We ran r2SCAN meta-GGA on an arsenic-for-oxygen substitution (AsO) in monoclinic Ga₂O₃ (net charge -1, at the O lattice position having 3 Ga atoms 1.84 to 1.94 Å away) (remark: such values missed their lab check) and found that its O 1s binding energy shift from the defect-free crystal in the initial-state approximation, for one atom 2.8 Å from the defect centre (lower value of 2 site types at this distance) is -0.81 eV, its average initial-state O 1s core-level shift (CLS, binding-energy scale) from pristine bulk for 2 atoms in the shell 2.8 Å from the defect center, higher in value of the shell's 2 environments is -0.60 eV, its initial-state O 1s core-level binding energy shift relative to the pristine crystal for an atom 2.9 Å from the defect center is -0.80 eV, its initial-state O 1s core-level binding energy shift relative to the pristine crystal for an atom 3.0 Å from the defect center is -0.66 eV, its average initial-state O 1s core-level shift (CLS, binding-energy scale) from pristine bulk for 2 atoms in the shell 3.2 Å from the defect center, lower in value of the shell's 2 environments is -0.43 eV and its initial-state ΔEB(O 1s) w.r.t. perfect crystal (one atom at r = 3.2 Å from defect center, higher-valued of 2 site types at this r) is -0.38 eV.
When the complex formed by a gallium-on-zinc antisite defect and a missing indium atom (GaZn–VIn) in InGaZnO₄ (space group P2/m) (ordered Ga/Zn rows, defect charge -2, site: In, nearest neighbors: 6 × O at 2.15–2.21 Å) is calculated with r2SCAN meta-GGA (remark: such values missed their lab check), the initial-state ΔEB(O 1s) w.r.t. perfect crystal (one atom at r = 4.0 Å from defect center, higher-valued of 2 site types at this r) is -0.13 eV.
When the complex formed by a nitrogen-for-oxygen substitution and a nitrogen-for-oxygen substitution (NO–NO) in HfSiO₄ (space group I4₁/amd) (net charge 0 e) is calculated with r2SCAN meta-GGA (remark: such values missed their lab check), the initial-state O 1s core-level binding energy shift relative to the pristine crystal for an atom 2.9 Å from the defect center is -0.11 eV, the initial-state O 1s core-level binding energy shift relative to the pristine crystal for an atom 3.2 Å from the defect center is -0.19 eV, the O 1s binding energy shift from the defect-free crystal in the initial-state approximation, for one atom 3.3 Å from the defect centre (lower value of 2 site types at this distance) is -0.14 eV, the initial-state ΔEB(O 1s) w.r.t. perfect crystal (one atom at r = 3.3 Å from defect center, higher-valued of 2 site types at this r) is 0.24 eV, the initial-state O 1s core-level binding energy shift relative to the pristine crystal for an atom 3.4 Å from the defect center is 0.19 eV and the initial-state O 1s core-level binding energy shift relative to the pristine crystal for an atom 3.5 Å from the defect center is -0.03 eV.
We ran r2SCAN meta-GGA on the complex formed by a nitrogen-for-oxygen substitution and a phosphorus-for-silicon substitution (NO–PSi) in alpha-quartz SiO₂ (space group P3₂21) (net charge 0 e) (remark: such values missed their lab check) and found that its initial-state O 1s core-level binding-energy shift relative to the perfect crystal, averaged over 3 atoms 2.0 Å from the defect center is 0.76 eV, its initial-state Si 2p core-level binding energy shift relative to the pristine crystal for an atom 2.3 Å from the defect center is -0.63 eV, its initial-state O 1s core-level binding energy shift relative to the pristine crystal for an atom 3.0 Å from the defect center is -0.34 eV, its initial-state Si 2p core-level binding energy shift relative to the pristine crystal for an atom 3.1 Å from the defect center is 0.33 eV, its O 1s binding energy shift from the defect-free crystal in the initial-state approximation, for one atom 3.3 Å from the defect centre (lower value of 2 site types at this distance) is -0.35 eV and its initial-state ΔEB(O 1s) w.r.t. perfect crystal (one atom at r = 3.3 Å from defect center, higher-valued of 2 site types at this r) is 0.09 eV.
We ran r2SCAN meta-GGA on the fluorine interstitial (Fᵢ) in monoclinic HfO₂ (net charge -1 e) (remark: such values missed their lab check) and found that its initial-state O 1s core-level binding-energy shift relative to the perfect crystal, averaged over 2 atoms 3.1 Å from the defect center is -0.15 eV, its initial-state O 1s core-level binding energy shift relative to the pristine crystal for an atom 4.2 Å from the defect center is -0.28 eV and its initial-state O 1s core-level binding energy shift relative to the pristine crystal for an atom 4.6 Å from the defect center is -0.31 eV.
We ran r2SCAN meta-GGA on the complex formed by a nitrogen-for-oxygen substitution and a zirconium-for-indium substitution (NO–ZrIn) in cubic In₂O₃ (net charge 0, at the In lattice position having 6 O atoms 2.13 to 2.23 Å away) (remark: such values missed their lab check) and found that its initial-state O 1s core-level binding-energy shift relative to the perfect crystal, averaged over 2 atoms 2.3 Å from the defect center is -0.14 eV, its initial-state O 1s core-level binding energy shift relative to the pristine crystal for an atom 2.5 Å from the defect center is 0.06 eV, its initial-state O 1s core-level binding energy shift relative to the pristine crystal for an atom 2.7 Å from the defect center is 0.06 eV, its initial-state O 1s core-level binding energy shift relative to the pristine crystal for an atom 3.0 Å from the defect center is 0.06 eV, its initial-state O 1s core-level binding energy shift relative to the pristine crystal for an atom 3.2 Å from the defect center is -0.18 eV and its initial-state O 1s core-level binding energy shift relative to the pristine crystal for an atom 3.4 Å from the defect center is -0.12 eV.
When a carbon-for-oxygen substitution (CO) in MgO (net charge -2 e) is calculated with r2SCAN meta-GGA (remark: such values missed their lab check), the initial-state O 1s core-level binding-energy shift relative to the perfect crystal, averaged over 9 atoms 3.1 Å from the defect center is -1.07 eV.
When Ge on Al's site next to Si on Al's site in α-Al2O3 (space group R-3c) (charge -2) is calculated with r2SCAN meta-GGA (remark: such values missed their lab check), the initial-state O 1s core-level binding-energy shift relative to the perfect crystal, averaged over 3 atoms 1.8 Å from the defect center is -0.17 eV, the initial-state O 1s core-level binding-energy shift relative to the perfect crystal, averaged over 3 atoms 2.5 Å from the defect center is -0.82 eV, the initial-state O 1s core-level binding-energy shift relative to the perfect crystal, averaged over 3 atoms 3.4 Å from the defect center is -2.15 eV and the initial-state O 1s core-level binding-energy shift relative to the perfect crystal, averaged over 3 atoms 4.1 Å from the defect center is -0.61 eV.
We ran r2SCAN meta-GGA on the complex formed by a missing germanium atom and the hydrogen interstitial (v_Ge–Hᵢ) in tetragonal GeO₂ (net charge -3 e) (remark: such values missed their lab check) and found that its initial-state O 1s core-level binding energy shift relative to the pristine crystal for an atom 1.4 Å from the defect center is -0.66 eV, its initial-state O 1s core-level binding energy shift relative to the pristine crystal for an atom 1.9 Å from the defect center is -2.54 eV, its initial-state O 1s core-level binding energy shift relative to the pristine crystal for an atom 2.0 Å from the defect center is -2.30 eV, its O 1s binding energy shift from the defect-free crystal in the initial-state approximation, for one atom 2.1 Å from the defect centre (lower value of 2 site types at this distance) is -2.56 eV, its initial-state ΔEB(O 1s) w.r.t. perfect crystal (one atom at r = 2.1 Å from defect center, higher-valued of 2 site types at this r) is -2.32 eV and its initial-state O 1s core-level binding energy shift relative to the pristine crystal for an atom 2.5 Å from the defect center is -2.79 eV.
When a gallium-for-tin substitution (GaSn) in rutile SnO₂ (space group P4₂/mnm) (net charge -1 e) is calculated with r2SCAN meta-GGA (remark: such values missed their lab check), the initial-state O 1s core-level binding-energy shift relative to the perfect crystal, averaged over 6 atoms 2.0 Å from the defect center is -0.73 eV and the initial-state O 1s core-level binding-energy shift relative to the perfect crystal, averaged over 4 atoms 3.6 Å from the defect center is -0.35 eV.
When the complex formed by a carbon-for-oxygen substitution and the hydrogen interstitial (C_O–Hᵢ) in HfZrO₄ (space group Pc) (polar orthorhombic phase, alternating Hf/Zr (001) layers, charge state -1, O site coordinated by 2 Hf (2.12–2.24 Å) and 2 Zr (2.15–2.26 Å)) is calculated with r2SCAN meta-GGA (remark: such values missed their lab check), the initial-state O 1s core-level binding energy shift relative to the pristine crystal for an atom 2.3 Å from the defect center is -0.19 eV, the initial-state O 1s core-level binding energy shift relative to the pristine crystal for an atom 2.4 Å from the defect center is -0.35 eV, the initial-state O 1s core-level binding-energy shift relative to the perfect crystal, averaged over 2 atoms 2.6 Å from the defect center is -0.27 eV, the O 1s binding energy shift from the defect-free crystal in the initial-state approximation, for one atom 3.0 Å from the defect centre (lower value of 2 site types at this distance) is -0.17 eV, the initial-state ΔEB(O 1s) w.r.t. perfect crystal (one atom at r = 3.0 Å from defect center, higher-valued of 2 site types at this r) is -0.10 eV and the initial-state O 1s core-level binding energy shift relative to the pristine crystal for an atom 3.1 Å from the defect center is -0.17 eV.
When Cu on Zn's site next to interstitial H in wurtzite ZnO (space group P63mc) (charge 0) is calculated with r2SCAN meta-GGA (remark: such values missed their lab check), the initial-state O 1s core-level binding energy shift relative to the pristine crystal for an atom 1.9 Å from the defect center is 1.17 eV, the O 1s binding energy shift from the defect-free crystal in the initial-state approximation, for one atom 2.2 Å from the defect centre (lower value of 2 site types at this distance) is -0.44 eV, the average initial-state O 1s core-level shift (CLS, binding-energy scale) from pristine bulk for 2 atoms in the shell 2.2 Å from the defect center, higher in value of the shell's 2 environments is 0.03 eV, the initial-state O 1s core-level binding energy shift relative to the pristine crystal for an atom 3.0 Å from the defect center is 0.11 eV, the initial-state O 1s core-level binding energy shift relative to the pristine crystal for an atom 3.7 Å from the defect center is 0.11 eV and the initial-state O 1s core-level binding energy shift relative to the pristine crystal for an atom 4.0 Å from the defect center is 0.03 eV.
We ran r2SCAN meta-GGA on the complex formed by a fluorine-for-oxygen substitution and a missing zirconium atom (FO–VZr) in monoclinic ZrO₂ (space group P2₁/c) (net charge -3, at the O lattice position having 3 Zr atoms 2.05 to 2.16 Å away) (remark: such values missed their lab check) and found that its O 1s EB(defective) − EB(pristine), initial state only, single atom, 3rd highest value of 3 kinds of site at 2.4 Å from the defect centre is -1.18 eV, its initial-state ΔEB(O 1s) w.r.t. perfect crystal (one atom at r = 2.4 Å from defect center, 2nd highest value of 3 site types at this r) is -1.10 eV, its initial-state O 1s ΔBE referenced to the defect-free host (1 atom, distance to defect center 2.4 Å, algebraic maximum over 3 nonequivalent sites at that distance) is -0.98 eV, its initial-state O 1s core-level binding energy shift relative to the pristine crystal for an atom 2.9 Å from the defect center is -1.19 eV, its initial-state O 1s core-level binding energy shift relative to the pristine crystal for an atom 3.0 Å from the defect center is -1.10 eV and its initial-state O 1s core-level binding energy shift relative to the pristine crystal for an atom 3.2 Å from the defect center is -0.38 eV.
When a vacancy of O next to a vacancy of Y in cubic Y2O3 (space group Ia-3) (charge -1, on the Y site with 6 O at 2.25 to 2.33 Å) is calculated with r2SCAN meta-GGA (remark: such values missed their lab check), the O 1s binding energy shift from the defect-free crystal in the initial-state approximation, for one atom 2.6 Å from the defect centre (lower value of 2 site types at this distance) is -0.96 eV, the initial-state ΔEB(O 1s) w.r.t. perfect crystal (one atom at r = 2.6 Å from defect center, higher-valued of 2 site types at this r) is -0.66 eV, the initial-state O 1s core-level binding energy shift relative to the pristine crystal for an atom 3.0 Å from the defect center is -1.06 eV, the initial-state O 1s core-level binding energy shift relative to the pristine crystal for an atom 3.2 Å from the defect center is -1.12 eV, the initial-state O 1s core-level binding energy shift relative to the pristine crystal for an atom 3.5 Å from the defect center is 0.21 eV and the O 1s EB(defective) − EB(pristine), initial state only, single atom, 3rd highest value of 3 kinds of site at 3.7 Å from the defect centre is -1.02 eV.
When the complex formed by an oxygen-on-nitrogen antisite defect and a missing nitrogen atom (ON–VN) in sinoite (Si₂N₂O) (net charge -2 e) is calculated with r2SCAN meta-GGA (remark: such values missed their lab check), the initial-state O 1s core-level binding energy shift relative to the pristine crystal for an atom 0.6 Å from the defect center is -2.47 eV, the initial-state O 1s core-level binding energy shift relative to the pristine crystal for an atom 2.6 Å from the defect center is -1.71 eV, the initial-state N 1s core-level binding energy shift relative to the pristine crystal for an atom 2.6 Å from the defect center is -1.95 eV, the initial-state O 1s core-level binding energy shift relative to the pristine crystal for an atom 2.7 Å from the defect center is -1.48 eV, the initial-state N 1s core-level binding energy shift relative to the pristine crystal for an atom 2.7 Å from the defect center is -2.06 eV and the initial-state N 1s core-level binding energy shift relative to the pristine crystal for an atom 3.0 Å from the defect center is -1.18 eV.
When a missing oxygen atom (VO) in bixbyite Sc₂O₃ (net charge 0 e) is calculated with r2SCAN meta-GGA (remark: such values missed their lab check), the initial-state O 1s core-level binding energy shift relative to the pristine crystal for an atom 4.2 Å from the defect center is 0.06 eV.
We ran r2SCAN meta-GGA on the complex formed by a missing oxygen atom and the hydrogen interstitial (v_O–Hᵢ) in wurtzite BeO (net charge -1 e) (remark: such values missed their lab check) and found that its average initial-state O 1s core-level shift (CLS, binding-energy scale) from pristine bulk for 2 atoms in the shell 2.3 Å from the defect center, lower in value of the shell's 2 environments is -1.04 eV, its average initial-state O 1s core-level shift (CLS, binding-energy scale) from pristine bulk for 2 atoms in the shell 2.3 Å from the defect center, higher in value of the shell's 2 environments is -0.84 eV, its average initial-state O 1s core-level shift (CLS, binding-energy scale) from pristine bulk for 2 atoms in the shell 2.8 Å from the defect center, lower in value of the shell's 2 environments is -0.82 eV, its initial-state ΔEB(O 1s) w.r.t. perfect crystal (one atom at r = 2.8 Å from defect center, higher-valued of 2 site types at this r) is -0.52 eV, its O 1s binding energy shift from the defect-free crystal in the initial-state approximation, for one atom 3.0 Å from the defect centre (lower value of 2 site types at this distance) is -0.66 eV and its initial-state ΔEB(O 1s) w.r.t. perfect crystal (one atom at r = 3.0 Å from defect center, higher-valued of 2 site types at this r) is -0.57 eV.
We ran r2SCAN meta-GGA on a missing oxygen atom (VO) in cuprite Cu₂O (net charge 0 e) (remark: such values missed their lab check) and found that its initial-state O 1s core-level binding-energy shift relative to the perfect crystal, averaged over 4 atoms 3.4 Å from the defect center is -0.18 eV.